When DyAl2Si2 in P-3m1 (face: (0 0 1)) is calculated with r²SCAN+rVV10, the proportion of the equilibrium crystal habit covered by {0001} faces is 6 %.

When B2 Cl1 Sc2 in P6$_{3}$/mmc (face: (0 0 1)) is calculated with DFT-r2SCAN, the proportion of the equilibrium crystal habit covered by {0001} faces is 55 %.